Relaxed structures from a DFT study of interstitial Fe in Al2O3 (R-3c)

They can include metastable forms and reference structures, such as a clean host or a free molecule. Learned potentials proposed many of the starting structures, and made any amorphous part.

A periodic cell (Al76FeO114, charge -2, net moment 2 μB), relaxed in HSE06:
191
Lattice="4.7596 10.9917 -4.3321 7.1393 -9.6178 -4.3321 -11.8989 -1.374 -4.3321" pbc="T T T"
Al 0 -0.009 -11.056
Al -0.013 -2.747 -10.569
Al 2.373 1.376 -10.593
Al -2.382 1.377 -10.496
O 4.026 -1.27 -9.759
O 6.192 -0.011 -9.75
O -3.109 -5.383 -9.738
O -0.913 -4.139 -9.739
O -3.11 -2.875 -9.738
O 1.66 -2.883 -9.749
O -0.729 -1.261 -9.719
O -3.307 0 -9.711
O 1.463 0.007 -9.745
O -0.725 1.267 -9.71
O 4.019 1.258 -9.747
O -3.107 2.891 -9.724
O 1.65 2.867 -9.741
O -0.916 4.145 -9.738
O -3.11 5.397 -9.744
O 8.613 1.333 -9.465
Al -4.758 -5.476 -8.895
Al 0.002 -5.509 -8.912
Al 2.39 -1.381 -8.919
Al 7.149 -1.37 -8.897
Al 4.756 2.737 -8.906
Al -4.782 2.759 -8.926
Al 0.004 2.762 -8.903
Al -2.385 6.885 -8.903
Al -2.393 -1.401 -8.846
Al 9.52 -0.014 -8.499
Al -4.748 -8.21 -8.392
Al -2.379 -4.13 -8.423
Al 2.412 -4.136 -8.434
Al -4.773 -0.008 -8.424
Al 0.015 -0.012 -8.418
Al 4.765 -0.004 -8.429
Al -2.391 4.148 -8.422
Al 2.383 4.123 -8.416
Al -4.77 8.24 -8.422
O 0.981 -1.402 -7.653
O -4.066 1.547 -7.674
O -1.667 -8.353 -7.577
O 0.706 -6.764 -7.579
O -4.023 -6.742 -7.558
O -6.216 -5.48 -7.563
O -1.459 -5.506 -7.58
O 3.304 -5.502 -7.573
O 0.755 -4.275 -7.612
O -4.03 -4.233 -7.571
O 5.493 -4.192 -7.582
O -1.642 -2.668 -7.61
O 7.859 -2.651 -7.562
O -6.414 -2.633 -7.582
O 3.136 -2.646 -7.598
O -3.859 -1.393 -7.63
O 5.68 -1.37 -7.582
O -6.425 -0.108 -7.583
O -1.641 -0.124 -7.562
O 3.124 -0.115 -7.587
O 0.738 1.489 -7.593
O 5.491 1.487 -7.589
O 3.301 2.74 -7.583
O -6.238 2.758 -7.589
O -1.462 2.77 -7.616
O -4.042 4.031 -7.588
O 0.728 4.016 -7.581
O 5.473 4.014 -7.58
O -6.41 5.59 -7.576
O -1.646 5.614 -7.577
O 3.104 5.597 -7.579
O -3.837 6.865 -7.58
O 0.925 6.878 -7.584
O -1.664 8.124 -7.585
O -4.041 9.726 -7.586
O -3.829 -9.609 -7.547
O -6.402 -8.331 -7.508
O 10.442 -1.393 -7.532
O 7.863 -0.135 -7.536
O 10.236 1.495 -7.502
O 8.042 2.817 -7.469
O -6.375 8.116 -7.515
Al 0.037 -2.805 -6.855
Al -2.424 1.398 -6.875
Al -2.379 -6.867 -6.728
Al 2.367 -6.873 -6.741
Al -7.138 -6.85 -6.718
Al -4.735 -2.717 -6.747
Al 4.77 -2.737 -6.737
Al 9.512 -2.743 -6.731
Al -7.161 1.379 -6.744
Al 2.379 1.359 -6.742
Al 7.142 1.367 -6.734
Al -4.762 5.496 -6.735
Al 0.014 5.51 -6.728
Al 4.745 5.506 -6.741
Al -2.391 9.613 -6.745
Al 0.003 -5.527 -6.259
Al -7.165 -1.384 -6.27
Al 2.378 -1.4 -6.265
Al 7.149 -1.366 -6.254
Al -4.774 2.747 -6.273
Al 4.752 2.748 -6.262
Al -9.532 2.754 -6.265
Al 0.003 2.756 -6.268
Al -2.376 6.86 -6.255
Al 7.133 6.881 -6.264
Al 2.4 -9.641 -6.233
Al -4.755 -5.478 -6.249
Al 4.802 -5.483 -6.244
Al 2.377 6.942 -6.245
Al -2.272 -1.306 -6.08
O -3.421 0.248 -5.705
O -0.432 -1.639 -5.636
O -0.925 1.386 -5.514
O -3.108 2.66 -5.453
O 1.634 -8.128 -5.407
O -0.928 -6.886 -5.414
O 3.846 -6.861 -5.382
O -3.105 -5.605 -5.408
O 1.658 -5.628 -5.415
O 6.429 -5.578 -5.371
O -0.71 -4.073 -5.431
O -5.487 -4.004 -5.409
O 4.068 -4.016 -5.401
O 1.571 -2.837 -5.446
O -8.077 -2.747 -5.414
O -3.29 -2.74 -5.419
O 6.222 -2.73 -5.401
O -10.273 -1.5 -5.416
O -5.528 -1.502 -5.43
O 4.035 -1.488 -5.419
O -7.899 0.106 -5.429
O 1.659 0.103 -5.439
O 6.393 0.118 -5.42
O -10.421 1.387 -5.412
O -5.755 1.404 -5.43
O 3.836 1.372 -5.42
O -7.895 2.643 -5.417
O 1.655 2.644 -5.437
O 6.386 2.635 -5.42
O -5.486 4.22 -5.421
O -0.722 4.238 -5.418
O 4.024 4.231 -5.418
O -3.292 5.481 -5.413
O 1.46 5.508 -5.418
O 6.212 5.5 -5.426
O 4.031 6.745 -5.408
O -0.73 6.761 -5.416
O 1.63 8.346 -5.378
O 6.412 8.344 -5.403
O 6.494 -8.077 -5.245
O 3.913 9.564 -5.226
Al 2.424 -4.155 -4.573
Al -2.358 -4.127 -4.571
Al -9.545 -0.012 -4.583
Al -4.862 0.005 -4.598
Al -0.03 -0.045 -4.592
Al 4.754 -0.002 -4.577
Al 2.37 4.125 -4.579
Al -2.364 4.094 -4.547
Al 4.774 8.205 -4.52
Al 4.744 -8.229 -4.357
O -1.821 -0.597 -4.438
Al -2.429 1.183 -4.4
Al 0.061 -2.787 -4.191
Al 2.362 -6.874 -4.084
Al -4.77 -2.754 -4.097
Al 4.761 -2.739 -4.085
Al -7.177 1.377 -4.095
Al 2.374 1.369 -4.107
Al -0.001 5.497 -4.083
Al 4.741 5.491 -4.096
O 0.938 -4.139 -3.259
O -1.609 -2.897 -3.281
O -4.106 -1.264 -3.274
O 0.702 -1.294 -3.287
O -6.28 -0.009 -3.268
O 3.295 -0.011 -3.258
O -4.154 1.26 -3.278
O 0.763 1.268 -3.289
O 3.109 2.864 -3.266
O 3.117 -5.383 -3.245
O 3.114 -2.857 -3.235
O -1.608 2.98 -3.203
O 0.931 4.124 -3.248
O 3.101 5.386 -3.248
Al -2.265 -1.201 -2.846
Al 2.333 -1.366 -2.413
Al 0.021 2.703 -2.416
Fe -2.191 1.07 -2.278
Al -0.123 -0.052 -1.835

A periodic cell (Al76FeO114, charge +2), relaxed in HSE06:
191
Lattice="4.7596 10.9917 -4.3321 7.1393 -9.6178 -4.3321 -11.8989 -1.374 -4.3321" pbc="T T T"
Al 0.017 -0.011 -11.055
Al 0.003 -2.754 -10.585
Al 2.383 1.38 -10.587
Al -2.38 1.374 -10.445
O -3.107 -2.864 -9.751
O 4.031 -1.259 -9.751
O 1.462 0.002 -9.75
O 4.037 1.265 -9.754
O 1.654 2.864 -9.751
O -3.112 5.386 -9.75
O -3.107 -5.389 -9.746
O -0.923 -4.124 -9.744
O 1.651 -2.859 -9.747
O -0.721 -1.266 -9.747
O -3.309 -0.01 -9.724
O 6.21 -0.008 -9.745
O -0.717 1.261 -9.724
O -3.114 2.87 -9.724
O -0.923 4.131 -9.747
Al -4.754 -5.487 -8.901
Al 0 -5.491 -8.906
Al -2.373 -1.394 -8.908
Al 2.385 -1.375 -8.909
Al 7.131 -1.379 -8.899
Al 4.749 2.748 -8.901
Al -4.78 2.752 -8.908
Al 0.014 2.764 -8.908
Al -2.382 6.875 -8.909
Al -4.735 -8.214 -8.4
Al -2.378 -4.127 -8.42
Al 2.375 -4.112 -8.428
Al -4.773 -0.016 -8.42
Al 0.02 -0.004 -8.42
Al 4.755 0.002 -8.423
Al 9.533 -0.036 -8.399
Al -2.387 4.141 -8.42
Al 2.383 4.126 -8.42
Al -4.759 8.239 -8.423
O -3.853 -9.62 -7.591
O -1.657 -8.356 -7.584
O 0.718 -6.756 -7.583
O -4.023 -6.748 -7.578
O -6.214 -5.499 -7.588
O -1.455 -5.494 -7.577
O 3.321 -5.501 -7.581
O -4.03 -4.234 -7.582
O 0.734 -4.237 -7.574
O 5.492 -4.246 -7.58
O -6.412 -2.637 -7.585
O -1.647 -2.639 -7.578
O 3.113 -2.637 -7.583
O 7.871 -2.631 -7.584
O -3.836 -1.383 -7.582
O 0.927 -1.375 -7.578
O 5.688 -1.37 -7.584
O 10.446 -1.385 -7.578
O -6.414 -0.116 -7.578
O -1.646 -0.122 -7.604
O 3.11 -0.113 -7.585
O 7.875 -0.097 -7.591
O -4.043 1.487 -7.605
O 0.736 1.491 -7.582
O 5.49 1.49 -7.588
O -6.221 2.746 -7.578
O 3.302 2.749 -7.582
O -1.451 2.758 -7.605
O -4.039 4.014 -7.582
O 0.729 4.015 -7.578
O 5.476 4.012 -7.578
O -6.411 5.607 -7.582
O -1.653 5.612 -7.578
O 3.106 5.609 -7.577
O -3.837 6.872 -7.585
O 0.923 6.876 -7.574
O -6.414 8.131 -7.588
O -1.652 8.137 -7.583
O -4.037 9.733 -7.584
O -6.384 -8.355 -7.53
O 10.235 1.463 -7.53
O 8.048 2.77 -7.53
Al -2.38 1.374 -6.883
Al -2.374 -6.866 -6.733
Al -7.138 -6.85 -6.723
Al 2.33 -6.822 -6.744
Al -4.764 -2.753 -6.744
Al 9.52 -2.755 -6.733
Al 0.007 -2.748 -6.741
Al 4.761 -2.728 -6.742
Al -7.142 1.368 -6.741
Al 2.386 1.373 -6.743
Al 7.122 1.365 -6.723
Al -4.762 5.502 -6.744
Al -0.003 5.501 -6.741
Al 4.753 5.499 -6.733
Al -2.397 9.609 -6.742
Al 2.313 -9.637 -6.252
Al -4.755 -5.491 -6.253
Al -0.016 -5.485 -6.254
Al 4.776 -5.428 -6.252
Al -7.145 -1.378 -6.263
Al -2.381 -1.394 -6.273
Al 2.386 -1.377 -6.263
Al 7.143 -1.38 -6.255
Al 4.753 2.749 -6.253
Al -9.501 2.757 -6.254
Al -4.776 2.759 -6.273
Al 0.018 2.757 -6.273
Al -2.381 6.877 -6.263
Al 2.379 6.85 -6.254
Al 7.133 6.87 -6.255
O -3.135 0.111 -5.467
O -0.908 1.352 -5.467
O -3.096 2.659 -5.467
O 4.009 -9.675 -5.42
O 6.374 -8.178 -5.42
O 1.665 -8.118 -5.415
O -0.919 -6.866 -5.414
O 3.896 -6.879 -5.42
O -3.107 -5.607 -5.411
O 1.664 -5.611 -5.416
O 6.416 -5.626 -5.415
O -5.489 -4.01 -5.415
O -0.729 -4.004 -5.412
O 4.027 -4 -5.413
O 6.217 -2.755 -5.422
O -8.064 -2.75 -5.419
O -3.305 -2.745 -5.408
O 1.454 -2.743 -5.412
O -10.238 -1.488 -5.413
O -5.496 -1.496 -5.418
O -0.738 -1.473 -5.405
O 4.033 -1.487 -5.419
O -7.862 0.112 -5.412
O 1.663 0.11 -5.418
O 6.41 0.107 -5.418
O -10.451 1.364 -5.416
O -5.666 1.376 -5.405
O 3.838 1.373 -5.415
O -7.862 2.633 -5.413
O 1.65 2.632 -5.408
O 6.403 2.631 -5.414
O -5.484 4.234 -5.408
O -0.735 4.219 -5.405
O 4.029 4.235 -5.411
O -3.307 5.507 -5.418
O 1.452 5.492 -5.412
O 6.212 5.497 -5.419
O -0.731 6.753 -5.412
O 4.026 6.759 -5.414
O 1.647 8.368 -5.416
O 6.405 8.359 -5.422
O 3.819 9.623 -5.415
Al -2.383 -4.125 -4.574
Al 2.379 -4.112 -4.567
Al -9.51 -0.005 -4.567
Al -4.784 -0.029 -4.597
Al 0.037 -0.006 -4.597
Al 4.756 -0.004 -4.577
Al 2.384 4.12 -4.574
Al -2.393 4.158 -4.597
Al 4.765 8.234 -4.569
Al -2.38 1.374 -4.389
Al 4.76 -8.244 -4.275
Al 2.342 -6.864 -4.067
Al -4.765 -2.757 -4.096
Al 0 -2.758 -4.097
Al 4.763 -2.745 -4.091
Al -7.148 1.379 -4.097
Al 2.39 1.374 -4.095
Al 0.009 5.501 -4.097
Al 4.754 5.496 -4.088
O 3.118 -5.397 -3.259
O 0.926 -4.127 -3.252
O -1.648 -2.87 -3.251
O 3.109 -2.866 -3.252
O 3.299 -0.003 -3.251
O 0.929 4.13 -3.251
O 0.716 -1.259 -3.248
O -4.036 -1.244 -3.249
O -6.208 0.01 -3.248
O -1.516 0.009 -3.244
O 0.715 1.248 -3.249
O -3.994 1.308 -3.244
O -1.63 2.805 -3.244
O 3.103 2.857 -3.242
O 3.109 5.381 -3.245
Al -2.397 -1.442 -2.412
Al 2.396 -1.385 -2.41
Al 0.067 2.767 -2.412
Fe -2.38 1.374 -2.166
Al 0.05 -0.048 -1.92

A periodic cell (Al76FeO114, charge +4, net moment 2 μB), relaxed in HSE06:
191
Lattice="4.7596 10.9917 -4.3321 7.1393 -9.6178 -4.3321 -11.8989 -1.374 -4.3321" pbc="T T T"
Al 0.022 -0.018 -11.048
Al 0.005 -2.76 -10.576
Al 2.385 1.385 -10.583
Al -2.38 1.374 -10.388
O -3.105 -2.868 -9.753
O 4.033 -1.253 -9.757
O 1.463 0.005 -9.755
O 4.046 1.27 -9.765
O 1.656 2.867 -9.753
O -3.116 5.386 -9.755
O -3.106 -5.396 -9.743
O -0.922 -4.128 -9.736
O 1.65 -2.855 -9.746
O -0.719 -1.268 -9.747
O -3.312 -0.013 -9.718
O 6.211 -0.008 -9.743
O -0.712 1.26 -9.718
O -3.115 2.875 -9.718
O -0.922 4.133 -9.747
Al -4.747 -5.475 -8.896
Al 0.002 -5.489 -8.906
Al -2.371 -1.401 -8.909
Al 2.388 -1.37 -8.917
Al 7.123 -1.382 -8.893
Al 4.735 2.748 -8.896
Al -4.787 2.754 -8.909
Al 0.019 2.769 -8.909
Al -2.387 6.875 -8.917
Al -2.372 -4.127 -8.412
Al 2.368 -4.101 -8.432
Al -4.778 -0.021 -8.419
Al 0.028 -0.006 -8.419
Al 4.754 0.005 -8.422
Al -2.389 4.149 -8.419
Al 2.381 4.131 -8.412
Al -4.761 8.237 -8.422
Al -4.71 -8.173 -8.347
Al 9.556 -0.078 -8.347
O -3.873 -9.621 -7.606
O -1.662 -8.355 -7.586
O 0.719 -6.757 -7.586
O -4.009 -6.727 -7.568
O -6.21 -5.504 -7.596
O -1.448 -5.493 -7.572
O 3.347 -5.507 -7.576
O 5.497 -4.273 -7.588
O -4.028 -4.23 -7.582
O 0.743 -4.243 -7.563
O -6.415 -2.64 -7.592
O -1.644 -2.638 -7.573
O 3.121 -2.64 -7.586
O 7.874 -2.627 -7.586
O -3.837 -1.385 -7.581
O 0.931 -1.375 -7.575
O 5.694 -1.368 -7.587
O 10.457 -1.408 -7.568
O -6.416 -0.119 -7.575
O -1.644 -0.127 -7.61
O 3.114 -0.114 -7.592
O 7.883 -0.079 -7.606
O -4.047 1.488 -7.61
O 0.739 1.491 -7.581
O 5.491 1.496 -7.596
O -6.223 2.743 -7.573
O 3.298 2.749 -7.582
O -1.448 2.761 -7.61
O -4.041 4.016 -7.581
O 0.727 4.018 -7.573
O 5.451 4.014 -7.568
O -6.409 5.603 -7.582
O -1.655 5.616 -7.575
O 3.102 5.614 -7.572
O -3.838 6.876 -7.592
O 0.923 6.887 -7.563
O -6.421 8.13 -7.596
O -1.654 8.144 -7.586
O -4.042 9.737 -7.587
O -6.366 -8.352 -7.52
O 10.229 1.445 -7.52
O 8.036 2.785 -7.52
Al -2.38 1.374 -6.941
Al -4.768 -2.758 -6.752
Al 2.393 1.372 -6.752
Al -4.764 5.508 -6.752
Al -2.363 -6.86 -6.722
Al -7.135 -6.842 -6.716
Al 2.296 -6.778 -6.744
Al 9.519 -2.767 -6.722
Al 0.012 -2.747 -6.746
Al 4.764 -2.714 -6.746
Al -7.144 1.363 -6.746
Al 7.113 1.364 -6.716
Al -0.007 5.505 -6.746
Al 4.743 5.506 -6.722
Al -2.411 9.605 -6.746
Al 2.259 -9.644 -6.252
Al -0.027 -5.475 -6.25
Al 4.797 -5.378 -6.253
Al -7.156 -1.384 -6.275
Al -2.384 -1.402 -6.28
Al 2.397 -1.384 -6.275
Al 7.146 -1.383 -6.251
Al -9.488 2.761 -6.25
Al -4.781 2.766 -6.28
Al 0.026 2.758 -6.28
Al 2.375 6.836 -6.25
Al -2.38 6.889 -6.274
Al 7.128 6.869 -6.251
Al -4.751 -5.486 -6.244
Al 4.747 2.75 -6.244
O 4.006 -9.556 -5.457
O 6.273 -8.24 -5.457
O 4 -6.935 -5.457
O -3.153 0.108 -5.477
O -0.896 1.337 -5.477
O -3.09 2.677 -5.477
O 1.683 -8.099 -5.421
O -0.913 -6.861 -5.41
O 6.423 -5.652 -5.421
O -3.104 -5.604 -5.404
O 1.689 -5.619 -5.408
O -5.491 -4.013 -5.414
O -0.728 -3.997 -5.409
O 4.027 -4.001 -5.411
O -8.071 -2.751 -5.425
O 6.216 -2.765 -5.433
O -3.309 -2.74 -5.4
O 1.453 -2.738 -5.41
O -10.238 -1.487 -5.411
O -5.51 -1.517 -5.428
O -0.749 -1.457 -5.39
O 4.038 -1.492 -5.425
O -7.857 0.111 -5.41
O 1.689 0.108 -5.428
O 6.412 0.104 -5.423
O -10.471 1.347 -5.408
O -5.646 1.377 -5.39
O 3.842 1.373 -5.414
O -7.857 2.629 -5.409
O 1.648 2.626 -5.4
O 6.401 2.63 -5.415
O -5.478 4.236 -5.4
O -0.744 4.201 -5.39
O 4.026 4.236 -5.404
O -3.318 5.53 -5.428
O 1.445 5.49 -5.409
O 6.208 5.496 -5.421
O -0.735 6.749 -5.41
O 4.019 6.762 -5.41
O 1.642 8.395 -5.408
O 6.396 8.365 -5.433
O 3.793 9.629 -5.421
Al -2.386 -4.124 -4.574
Al 2.381 -4.104 -4.561
Al -4.809 -0.071 -4.649
Al -9.504 -0.01 -4.561
Al 0.086 -0.008 -4.649
Al 4.759 -0.009 -4.584
Al 2.385 4.117 -4.574
Al -2.416 4.2 -4.649
Al 4.772 8.223 -4.564
Al -2.38 1.374 -4.472
Al 4.76 -8.244 -4.192
Al -4.772 -2.769 -4.1
Al -0.001 -2.766 -4.103
Al 4.766 -2.746 -4.09
Al -7.155 1.384 -4.103
Al 2.404 1.374 -4.1
Al 0.016 5.504 -4.103
Al 4.751 5.492 -4.08
Al 2.294 -6.862 -4.015
O 3.129 -5.413 -3.274
O 0.927 -4.131 -3.254
O -1.647 -2.869 -3.253
O 3.108 -2.873 -3.255
O 0.691 -1.25 -3.256
O -6.188 0.027 -3.256
O 3.293 -0.008 -3.254
O 0.928 4.13 -3.253
O -4.043 -1.218 -3.243
O -1.62 0.065 -3.207
O 0.696 1.229 -3.244
O -3.893 1.371 -3.207
O -1.626 2.686 -3.207
O 3.094 2.852 -3.231
O 3.107 5.375 -3.24
Al -2.417 -1.492 -2.412
Al 2.407 -1.395 -2.414
Al 0.121 2.775 -2.412
Fe -2.38 1.374 -2.166
Al 0.084 -0.092 -1.92

A periodic cell (Al76FeO114, charge +2), relaxed in HSE06:
191
Lattice="4.7596 10.9917 -4.3321 7.1393 -9.6178 -4.3321 -11.8989 -1.374 -4.3321" pbc="T T T"
Al 0.017 -0.011 -11.056
Al 0.003 -2.754 -10.585
Al 2.383 1.38 -10.588
Al -2.38 1.374 -10.446
O -3.107 -2.865 -9.751
O 4.03 -1.26 -9.752
O 1.461 0.002 -9.751
O 4.037 1.265 -9.755
O 1.654 2.863 -9.751
O -3.112 5.386 -9.751
O -3.107 -5.389 -9.746
O -0.923 -4.124 -9.744
O 1.651 -2.859 -9.747
O -0.721 -1.266 -9.747
O -3.309 -0.01 -9.724
O 6.21 -0.008 -9.746
O -0.717 1.261 -9.724
O -3.114 2.87 -9.725
O -0.923 4.13 -9.747
Al -4.754 -5.487 -8.901
Al -0.001 -5.491 -8.906
Al -2.373 -1.394 -8.909
Al 2.385 -1.375 -8.909
Al 7.131 -1.38 -8.9
Al 4.749 2.748 -8.901
Al -4.78 2.752 -8.909
Al 0.014 2.763 -8.909
Al -2.382 6.874 -8.909
Al -4.736 -8.215 -8.4
Al -2.378 -4.127 -8.42
Al 2.375 -4.113 -8.428
Al -4.773 -0.016 -8.421
Al 0.02 -0.004 -8.421
Al 4.755 0.002 -8.423
Al 9.533 -0.036 -8.4
Al -2.387 4.141 -8.421
Al 2.383 4.126 -8.42
Al -4.759 8.239 -8.423
O -3.853 -9.62 -7.592
O -1.657 -8.356 -7.585
O 0.718 -6.756 -7.584
O -4.023 -6.748 -7.579
O -6.215 -5.499 -7.588
O -1.455 -5.494 -7.578
O 3.321 -5.501 -7.582
O -4.03 -4.234 -7.582
O 0.734 -4.238 -7.575
O 5.492 -4.247 -7.581
O -6.412 -2.637 -7.585
O -1.647 -2.639 -7.579
O 3.113 -2.638 -7.583
O 7.871 -2.631 -7.585
O -3.836 -1.383 -7.582
O 0.927 -1.375 -7.578
O 5.687 -1.37 -7.584
O 10.446 -1.386 -7.579
O -6.414 -0.116 -7.578
O -1.646 -0.123 -7.605
O 3.11 -0.113 -7.585
O 7.874 -0.097 -7.592
O -4.043 1.486 -7.605
O 0.736 1.491 -7.582
O 5.49 1.489 -7.588
O -6.221 2.746 -7.579
O 3.302 2.748 -7.582
O -1.451 2.758 -7.605
O -4.039 4.014 -7.582
O 0.729 4.015 -7.579
O 5.476 4.011 -7.579
O -6.411 5.607 -7.582
O -1.653 5.612 -7.578
O 3.106 5.609 -7.578
O -3.837 6.872 -7.585
O 0.923 6.876 -7.575
O -6.415 8.131 -7.588
O -1.652 8.136 -7.583
O -4.037 9.732 -7.584
O -6.384 -8.355 -7.53
O 10.235 1.462 -7.53
O 8.048 2.77 -7.53
Al -2.38 1.374 -6.884
Al -7.138 -6.85 -6.724
Al -2.374 -6.866 -6.734
Al 2.329 -6.822 -6.745
Al -4.764 -2.753 -6.744
Al 9.52 -2.755 -6.734
Al 0.006 -2.748 -6.742
Al 4.761 -2.729 -6.743
Al -7.143 1.368 -6.742
Al 2.386 1.373 -6.744
Al 7.121 1.365 -6.724
Al -4.762 5.502 -6.744
Al -0.003 5.501 -6.742
Al 4.753 5.498 -6.734
Al -2.397 9.609 -6.743
Al 2.313 -9.637 -6.253
Al -4.756 -5.491 -6.253
Al -0.016 -5.485 -6.255
Al 4.776 -5.428 -6.253
Al -7.145 -1.378 -6.264
Al -2.381 -1.394 -6.273
Al 2.386 -1.377 -6.264
Al 7.143 -1.38 -6.256
Al 4.753 2.749 -6.253
Al -9.502 2.756 -6.255
Al -4.776 2.759 -6.274
Al 0.018 2.757 -6.274
Al -2.381 6.876 -6.264
Al 2.378 6.85 -6.255
Al 7.133 6.87 -6.256
O -3.135 0.111 -5.467
O -0.909 1.351 -5.467
O -3.096 2.659 -5.467
O 4.009 -9.675 -5.421
O 6.374 -8.178 -5.421
O 1.665 -8.118 -5.415
O -0.919 -6.867 -5.414
O 3.896 -6.879 -5.421
O -3.107 -5.607 -5.412
O 1.664 -5.611 -5.416
O 6.416 -5.627 -5.415
O -5.489 -4.01 -5.415
O -0.729 -4.004 -5.413
O 4.027 -4.001 -5.414
O 6.217 -2.755 -5.423
O -8.064 -2.75 -5.419
O -3.305 -2.745 -5.409
O 1.454 -2.743 -5.413
O -10.238 -1.488 -5.414
O -5.496 -1.496 -5.419
O -0.739 -1.473 -5.405
O 4.033 -1.487 -5.419
O -7.862 0.112 -5.413
O 1.663 0.11 -5.419
O 6.41 0.107 -5.419
O -10.451 1.364 -5.416
O -5.666 1.376 -5.405
O 3.838 1.373 -5.415
O -7.862 2.633 -5.413
O 1.65 2.632 -5.409
O 6.403 2.631 -5.415
O -5.484 4.234 -5.409
O -0.735 4.219 -5.405
O 4.029 4.235 -5.412
O -3.307 5.507 -5.419
O 1.452 5.492 -5.413
O 6.212 5.497 -5.419
O -0.731 6.753 -5.413
O 4.026 6.759 -5.414
O 1.647 8.368 -5.417
O 6.405 8.359 -5.423
O 3.818 9.622 -5.415
Al -2.384 -4.125 -4.574
Al 2.379 -4.112 -4.568
Al -9.51 -0.005 -4.568
Al -4.784 -0.03 -4.597
Al 0.037 -0.006 -4.597
Al 4.756 -0.004 -4.577
Al 2.384 4.12 -4.574
Al -2.393 4.157 -4.597
Al 4.765 8.234 -4.569
Al -2.38 1.374 -4.39
Al 4.759 -8.244 -4.276
Al 2.342 -6.864 -4.068
Al -4.765 -2.757 -4.096
Al 0 -2.758 -4.097
Al 4.763 -2.745 -4.091
Al -7.148 1.379 -4.098
Al 2.39 1.373 -4.096
Al 0.009 5.501 -4.097
Al 4.754 5.496 -4.088
O 3.118 -5.397 -3.26
O 0.925 -4.127 -3.252
O -1.648 -2.87 -3.251
O 3.109 -2.867 -3.252
O 3.299 -0.004 -3.251
O 0.929 4.13 -3.251
O 0.716 -1.259 -3.249
O -4.036 -1.244 -3.25
O -6.208 0.009 -3.249
O -1.516 0.009 -3.245
O 0.715 1.248 -3.25
O -3.994 1.308 -3.245
O -1.63 2.805 -3.245
O 3.102 2.857 -3.242
O 3.109 5.381 -3.246
Al -2.397 -1.442 -2.413
Al 2.396 -1.385 -2.41
Al 0.067 2.767 -2.413
Fe -2.38 1.374 -2.167
Al 0.05 -0.049 -1.921
